DFT results

Calculations on the aqueous cleavage of the Si-N bond of Si(NHSiH3)2(OH)-NHSiH3 (a cluster model of silicon nitride) by water (3 further explicit waters, in pure water, direct path with no adduct) with ωB97M-V/SMD//B3LYP-D4 (remark: this method missed its lab check) yield a Gibbs energy of the reactant complex relative to the separated reactants (25 °C) of 17.7 kJ/mol, a Gibbs energy of the transition state relative to the separated reactants (Si-O forms, Si-N breaks and 3 H transfers, 25 °C) of 100.0 kJ/mol and a Gibbs energy of the product complex relative to the separated reactants (25 °C) of -15.3 kJ/mol.

With PBEsol ΔSCF on r2SCAN+rVV10 geometries, we obtain for a Sn atom (bonded to 4 N, and to N of the surface) of intact adsorbed Sn(NMe2)4 on amorphous Si3N4 with areal densities of 4.3 × 10¹⁴ NH2/cm² and 4.3 × 10¹⁴ NH/cm² (0.86 nm⁻² coverage) (remark: its lab check passed, but had no case like this; one small patch, and a learned potential made the glass; the surface is metastable, as it has a lower form; partly dissociated, with a bond stretched by over 18%; its calibration, in a metal, may not carry over; a bond of the surface opens; less sure, as electrons probably drifted into a level that the hole pulls down) a core-level Sn 3d5/2 binding energy (from the vacuum level of the adsorbate-free surface, calibrated to one measured line) of 490.72 eV.

Calculations on the hop of a single Ti impurity into an adjacent Al vacancy in aluminium (Al) (space group Fm-3m) (jump vector (0, 0.5, 0.5) in fractional coordinates, jump length 2.83 Å) with PBEsol + a wind-force scattering model (remark: the same calculation in r2SCAN missed its lab check) yield an electron-wind coefficient K, the wind's effective charge times the resistivity (negative if pushed along the electron flow) (current along the jump) of -730 μΩ cm.

Calculations on Cu at the (11-23)[1-100] symmetric tilt grain boundary in hcp Ru (one solute atom per 0.83 nm²) with r2SCAN (remark: only its sign was checked against measurements; the host has moments that may be an artifact) yield a Rice-Wang change in the work of separation per solute atom (negative if embrittling) (solute left where the cleavage finds it) of -0.79 eV and a change in the work of separation per area (solute left where the cleavage finds it) of -0.15 J/m².

With PBEsol (partly with r2SCAN force constants) + T-matrix and Boltzmann transport, we obtain for P at the C position (P_C) in 3C-carborundum (space group F-43m) (q = +1, n_def = 1 × 10²⁰ cm⁻³, no scattering by free carriers) (remark: the same calculation in r2SCAN missed its lab check on dopants that give free carriers; may not be converged in the phonon mesh) a lattice thermal conductivity at 300 K (with only the defect's mass change) of 381 W/(m K).

With r2SCAN, we obtain for vacancy-mediated W diffusion in zirconium (Zr) (space group P63/mmc) (Zr-site substitutional–vacancy pair, vacancy also on the Zr site) a magnetic moment of W (at the transition state) of 0.0 μB, a relaxation volume (at the transition state) of -21.4 Å³ and a shortest W-Zr distance (at the transition state) of 2.63 Å.

With PBEsol, we obtain for an α-In2Se3-type monolayer of Ga2Se3 (at +1% biaxial strain, in a form with sixfold metals and the middle anion centred (AbCaB), on the polar form's lattice) (remark: not checked against measurements) an energy relative to the polar form of 398.51 meV per 5-atom cell.

Calculations on the reaction O-H* + Mo(NtBu)2(NMe2)2 → O-Mo(NtBu)2(NMe2)* + HNMe2 (Mo(NtBu)2(NMe2)2 = bis(tert-butylimido)bis(dimethylamido)molybdenum) at a full inhibitor layer of ethanol (bound by EtOH + OH* → C2H5O* + H2O; 5.4 per nm²) on OH-terminated amorphous Al2O3 (7.2 OH nm⁻²) (1.11 nm² surface unit cell) with HSE06-D3(BJ)//r2SCAN+rVV10 (remark: not checked against measurements; a surface atom is drawn up, over an unknown barrier; an unconfirmed saddle; crowded by its periodic images; one patch of a glass that a learned potential made; the slab has a lower form) yield an activation barrier (from the adsorbed state) of 2.92 eV.

With r2SCAN + a Boltzmann size-effect model, we obtain for tetragonal yttrium dicarbide (space group I4/mmm) (single-crystalline, (100) top surface, in-plane current with I ⟂ [010], specularity parameter p = 0 at all surfaces) (remark: not checked against measurements; its bulk resistivity comes from a calculation that missed its lab check) a thin-film resistivity at 295 K (5 nm thick) of 16.3 μΩ cm, a thin-film resistivity at 295 K (10 nm thick) of 13.1 μΩ cm and a thin-film resistivity at 295 K (20 nm thick) of 11.5 μΩ cm.

Calculations on the aqueous cleavage of the Si-N bond of Si(NH2)-NH at a corner of the cage Si4(NH)6, whose other corners bear H (a cluster model of silicon nitride) by acid hydrolysis with H3O⁺ (3 further explicit waters, etchant at 1 mol/L, an alternative to the lowest path found, direct path with no adduct) with ωB97M-V/C-PCM//B3LYP-D4 (remark: this method missed its lab check; ωB97M-V's Si-N barriers are far below those from measured etch rates) yield a Gibbs energy barrier at 25 °C (largest rise from the reactants or any minimum reached first) of 13.1 kJ/mol.

With CCSD(T)//PBE0-D3(BJ), we obtain for the gas-phase reaction SiCl3OCH(CH2N(CH3)2)(CH3) → CH3N(CH2)CH3 + SiCl3OCHCH3 (remark: not checked against measurements) a reaction enthalpy at 298 K of 346.4 kJ/mol.

Calculations on the process e⁻ + SiF2(NCO) → SiF2 + NCO⁻ (dissociative attachment, gas phase) with r2SCAN-D4//ωB97X-D3(BJ) (remark: not checked against measurements) yield a thermochemical threshold energy at 0 K of -0.12 eV.

Calculations on SrAg2 (space group Imma) (r2SCAN-relaxed structure, a < b < c) with PBEsol + Boltzmann transport with a constant mean free path (remark: the same calculation in r2SCAN missed its lab check) yield an ordinary weak-field Hall coefficient at 295 K (negative if electron-like) (field along a) of -5.08 ×10⁻¹⁰ m³/C, an ordinary weak-field Hall coefficient at 295 K (negative if electron-like) (field along b) of -3.19 ×10⁻¹⁰ m³/C, an ordinary weak-field Hall coefficient at 295 K (negative if electron-like) (field along c) of -2.15 ×10⁻¹⁰ m³/C and an ordinary weak-field Hall coefficient at 295 K (negative if electron-like) (averaged over directions) of -3.47 ×10⁻¹⁰ m³/C.

Calculations on (Al,Y):ZrO2, tetragonal P42/nmc, 6.25% Al plus 6.25% Y cation-site substitution with compensating vacancies on 3.12% of O sites (σ = 0, single SQS configuration, Zr28Al2Y2O62) with PBEsol (remark: not checked against measurements) yield a mean optical permittivity of 5.36.

With PBE0-D3(BJ)/SMD//B3LYP-D4 with 12 explicit outer waters, we obtain for the ionization of the monoanion [WO2(C2O4)(OH)(H2O)]⁻ to the dianion [WO2(C2O4)(OH)2]²⁻ and H⁺ in aqueous media (ligand, in any protonation state: oxalate) (remark: the same calculation in ωB97M-V/SMD missed its lab check; the method's mean absolute error on like measurements is 2.2 log units; a structure keeps a stray imaginary mode) a pKa at 25 °C of 2.8.

With ωB97M-V/C-PCM//B3LYP-D4 with no outer waters, we obtain for the aqueous equilibrium [Ni(H2O)6]²⁺ + C2H4O7P2⁴⁻ ⇌ [Ni(C2H4O7P2)(H2O)4]²⁻ + 2 H2O (ligand, in any protonation state: 1-hydroxyethane-1,1-diphosphonate) (remark: the same calculation in ωB97M-V/SMD missed its lab check) a log10 of the binding constant at 25 °C of 45.1.

Calculations on a substrate-free ultrathin film of anatase-type TiO2 (parent space group I41/amd, (110) orientation, 6 cation layers) (pristine surface) with r2SCAN on r2SCAN+rVV10 geometries (remark: not checked against measurements; these methods wrongly put other TiO2 phases below rutile) yield an energy relative to the bulk rutile (P42/mnm) phase of 631.7 meV per cation and an energy of the crystal that it was cut from relative to the bulk rutile (P42/mnm) phase of -42.5 meV per cation.

With r2SCAN on r2SCAN+rVV10 geometries, we obtain for the reaction Si-O + HF → Si-F + H-O of one molecule with one Si-O bond in a-SiOₓ (x = 1.75, Si40O70 model) (averaged over 3 representative bonds) (remark: the same calculation in r2SCAN+rVV10 missed its lab check on reaction energies; the glass is a bond-switching model; at some sites the attacked bond doesn't fully break) a reaction energy (from the free gas and the empty glass, negative if favourable) of 0.63 eV.

Calculations on a Mo atom (in ClMoO2; bonded to 2 O and Cl, and to O of the surface) of reacted MoO2Cl2 (split into ClMoO2 (on In and O) and Cl (on In)) on adsorbate-free In2O3(111) in the bixbyite structure (0.56 nm⁻² coverage) with r2SCAN on r2SCAN+rVV10 geometries (remark: other products may be lower) yield a Bader charge of Mo (ground state) of 2.58 e.

Calculations on trimethylindium adsorbed on amorphous SiO2 with 4.1 OH per nm² (1.45 nm² cell) with transition-state theory on rev-vdW-DF2//r2SCAN+rVV10 (remark: not checked against measurements; one patch of a glass that a learned potential made; the slab has a lower form) yield a log10 of the rate constant of molecular desorption in s⁻¹ (150 °C) of 11.9.

With r2SCAN, we obtain for an added Ni atom in a-Al2O3 (q = +2, midgap Fermi level, mean over the most stable site in each supercell) (remark: not checked against measurements; a learned potential made the glass; the glass settled further in some cells) a solution energy (against bulk Ni) of 1.75 eV and a solution energy (against a free Ni atom) of -2.84 eV.

Calculations on an ordered monolayer of the alkene C8H8 (Si-H* + R-CH=CH2 → Si-CH2CH2R*, R = phenyl) on H-terminated Si(111) (one H per surface Si atom) (5.21 molecules/nm², 2 per cell) with r2SCAN+rVV10 on rev-vdW-DF2 geometries (remark: this kind of calculation missed its lab check; such changes were mostly too negative) yield a change in work function on coating (the step in the vacuum level, with no band bending) of -0.70 eV.

With vdW-DF2, we obtain for AlMe3 adsorbed on the bare tantalum (110) surface (molecularly adsorbed at 0.81 per nm²) (remark: at best metastable, as a reacted form is lower in r2SCAN+rVV10) a shortest bond from adsorbate Al to surface Ta of 2.89 Å.

With HSE06 on r2SCAN geometries, we obtain for an O atom (bonded to 2 In and 1 Zn; to 3 In and 1 Zn without the defect; 3.23 Å from the defect) at interstitial H (charge +1; as a hydroxyl; nearest metals Zn at 2.2 Å, In at 2.5 Å, In at 2.5 Å, Zn at 2.7 Å and In at 2.8 Å) in amorphous InZnO_x (In/Zn = 5/1) (remark: such values missed their lab check; a learned potential made the glass) a quadrupole coupling C_Q of ¹⁷O of 4.91 MHz.